DFT results

RPBE run on H interstitial at the Σ5 (310)[001] symmetric tilt GB of CsCl-structured NiAl, GB solute coverage = 1.29 atoms nm⁻² (remark: not checked against measurements) finished: E_seg at the most stable site vs. the same site type in bulk NiAl (negative if bound) = -0.69 eV